Calculated properties

Calculations on an Al vacancy near the interface of SiO$_{2}$ on the polar faces of Al$_{0.25}$Ga$_{0.75}$N (5.8 Å into the Al0.25Ga0.75N from interface 1, the metal face, (0001), of Al0.25Ga0.75N against SiO2, at a site bonded to 4 N, Fermi level at the VBM of Al0.25Ga0.75N, against fcc Al) with HISS (remark: one site in one model; not converged with the cell's size; a hybrid's energy for a metal is a doubtful reference; not checked against measurements) yield a formation energy of the defect with charge q = -2 of 14.17 eV. Calculations on the reaction SiH3(NiPr2) → SiH3* + NiPr2* (dissociative adsorption) on bare InAs(110) surface (1.57 nm² cell) with r2SCAN+rVV10 (remark: this method missed its lab check on barriers; a lower path may exist) yield an activation barrier relative to the adsorbed state of 1.42 eV, a ΔE‡ measured from the infinitely separated reactants of 0.61 eV, a reverse reaction barrier of 0.67 eV and an overall reaction barrier, maximum energy rise from any state to a subsequent state of 1.42 eV. With LAK on r2SCAN geometries, we obtain for an O atom (of a hydroxyl; neighbours In at 2.15 Å (which has 6 O), In at 2.16 Å (5 O); H at 0.978 Å; 0.98 Å from the defect) at interstitial H (charge -1; as a hydroxyl; nearest metals In at 2.6 Å, In at 2.7 Å, In at 2.8 Å, Zn at 3.2 Å and In at 3.2 Å) in non-crystalline In–Ga–Zn oxide with [In]:[Ga]:[Zn] = 4:1:1 (remark: such values missed their lab check; a learned potential made the glass; it may ionize in a larger cell; metals trap two of the electrons, and in HSE06 such forms are almost never as stable as charge +1) a ¹⁷O quadrupolar coupling constant C_Q of -6.52 MHz and a η$_{Q}$ of 0.63. With r2SCAN, we obtain for interstitial H at the Σ3 (112)[1-10] symmetric tilt grain boundary in diamond-cubic Si (most stable interstitial site, charge 0, one solute atom per 1.45 nm²) (remark: not checked against measurements) a segregation energy with respect to the interstitial solute in bulk Si (negative if bound) of -0.69 eV. Calculations on the H$_{3}$PO$_{4}$-assisted Si-N hydrolysis step in aqueous etching of SiBN (modeled by the Si(NH$_{2}$)$_{3}$-NHBH$_{2}$ cluster) (3 further explicit waters, etchant at 1 mol/L, an alternative to the lowest path found, associative path) with LC-ωPBE-D3(BJ)/SMD//B3LYP-D4 (remark: this method missed its lab check; ωB97M-V's Si-N barriers are far below those from measured etch rates) yield a ΔG‡(25 °C, largest rise from reactants or any earlier minimum) of 98.3 kJ/mol. With ωB97M-V//ωB97X-D3(BJ), we obtain for the gas-phase formation of BF$_{2}$CH$_{3}$ and CH$_{4}$ from BF(CH$_{3}$)$_{2}$ and HF by protonolysis (remark: this method missed its lab check on activation energies) an activation enthalpy at 298 K relative to the separated reactants on the singlet surface of 86.7 kJ/mol. Calculations on the reaction HCOOH* → CHOH* + O* on Ru(10-15) precovered with 2.4 Me-amd per nm² (1.69 nm² cell, Me-amd: N,N'-dimethylacetamidinate) with harmonic transition-state theory on RPBE//rev-vdW-DF2 (remark: any barrier to entering the layer is left out) yield a log10 of the reactive sticking probability at 300 °C, assuming no blocking by the layer of -17.3. With r2SCAN ΔSCF, we obtain for an O atom (of a hydroxyl; neighbours Ga at 1.88 Å (which has 4 O), In at 2.15 Å (6 O); H at 0.988 Å; 0.99 Å from the defect) at interstitial H (charge +1; as a hydroxyl; nearest metals Ga at 2.4 Å, In at 2.5 Å, Ga at 2.5 Å, Ga at 2.8 Å and Ga at 3.0 Å) in non-crystalline In–Ga–Zn oxide with [In]:[Ga]:[Zn] = 2:3:1 (remark: a learned potential made the glass; includes a lasting rearrangement of the glass; without the cell's charged background, about 0.2 eV higher per unit of positive charge) a core-electron binding energy shift ΔCEBE of O 1s from the O mean in the defect-free film of 1.64 eV. With r2SCAN+rVV10, we obtain for a wurtzite-phase GaN(0001) layer between two niobium (110) contacts held at the same potential (8 cation planes thick, bcc Nb strained to fit the film, single domain) (remark: not checked against measurements; an electrode reconstructed; an interface reacted; a band edge is near the Fermi level in r2SCAN+rVV10, so carriers may spill into the film) a P$_{z}$(film center)/P$_{z}$(bulk) of 101 %. With ωB97M-V/SMD//B3LYP-D4, we obtain for the third transition state in the aqueous cleavage of the Si-As bond of SiH2(OH)-AsH2 (a cluster model of arsenic-doped silicon) by F⁻ with NH4⁺ (3 further explicit waters, etchant at 1 mol/L, its parts already together, associative path; at this point: H transfer) a charge of the central Si in Knizia's intrinsic atomic orbital scheme of 1.43 e and a q$_{IAO}$(leaving As) of -0.43 e. With optB88-vdW on rev-vdW-DF2 geometries, we obtain for an ordered monolayer of the phosphonic acid C12H24F3O3P (R-PO(OH)2 → RPO3H* + ½ H2, R = 12,12,12-trifluorododecyl) on bare TiN(100) (3.74 molecules per nm², 1 per cell) (remark: not checked against measurements; noisy by about 0.05 eV) a bare-substrate work function of 3.20 eV. With r2SCAN, we obtain for a Ga atom (bonded to 4 O; 3.38 Å from the defect) at an O vacancy (charge 0; the missing O was bonded to 3 Ga; nearest metals Ga at 1.4 Å, Ga at 1.7 Å, Ga at 2.3 Å, Ga at 3.3 Å and Ga at 3.4 Å) in amorphous Ga$_{2}$O$_{3}$ (a-Ga$_{2}$O$_{3}$) (remark: not checked against measurements; a learned potential made the glass; includes a lasting rearrangement of the glass; with the core hole its sign may differ) an initial-state Ga 1s binding energy relative to the average for gallium in the defect-free film of -0.12 eV and a defect-induced initial-state shift in the Ga 1s binding energy of the same atom of -0.13 eV. Calculations on a Ge dangling bond (backed by three O) with added H near the interface of GeO2 on Ge(001) (3.6 Å into the amorphous GeO2 from interface 2) with HSE06 (remark: one site in one model; a lower structure may be missing; not checked against measurements) yield a H binding energy, E$_{F}$ at the top of the Ge valence band, reference interstitial H 5.0 Å into amorphous GeO$_{2}$, positive when bound of 1.15 eV and a binding energy of H relative to an interstitial H 5.0 Å into the amorphous GeO$_{2}$, E$_{F}$ at the conduction-band minimum of Ge (positive = bound) of 1.42 eV. With r2SCAN+rVV10, we obtain for one H2O molecule in non-crystalline Hf$_{2}$Si$_{2}$O$_{5}$N$_{2}$ (at one cell's lowest site, centred 2.45 Å from the nearest atom of the undisturbed glass, closest contact H to O 1.98 Å, at rest) (remark: a learned potential made the glass; for the intact gas, which may also react with the glass) a 7th largest harmonic wavenumber of the guest species with the host immobilized of 350 cm^-1, a 8th largest harmonic wavenumber of the guest species with the host immobilized of 230 cm^-1 and a 9th largest harmonic wavenumber of the guest species with the host immobilized of 150 cm^-1. Calculations on Zr$_\text{Mg}$ in ordered Mg$_{0.25}$Zn$_{0.75}$Se (space group P$\bar{4}$3m) (an ordered alloy) with HSE06 yield a ZPL (h⁺ capture at q = +1) of 1.48 eV, a d$_{FC}$ (hole capture, initial charge state +1) of 0.33 eV, an avg. phonon energy (h⁺ capture at q = +1) of 24 meV, a lower-bound estimate of the Huang–Rhys parameter S for hole trapping in charge state +1 of 13.7, a ΔE$_{b}$ (classical, nonradiative hole capture, q = +1) of 0.99 eV and a free-to-bound emission peak (radiative hole capture, initial q = +1) of 1.15 eV. With PBEsol on HSE06 geometries, we obtain for the (Na$_\text{i}$ + Hf$_\text{Si}$) complex in α-quartz SiO$_{2}$ (space group P3$_{2}$21) (charge 0, spin 1/2, about C1 symmetry, nucleus: O with 1 Si at 1.60 Å and 1 Hf at 1.95 Å, 1.95 Å from the atom with the most spin) (remark: this charge is never the stable one) an isotropic hyperfine parameter a for ¹⁷O of -15.4 MHz, a ¹⁷O anisotropic HFCC A$_{aniso}$ (A∥ = A$_{iso}$ + 2A_aniso) of -1.75 MHz, an oxygen-17 quadrupole coupling constant (QCC) of -2.34 MHz and a spin density integrated over the atom's Voronoi cell of 0.046 electrons.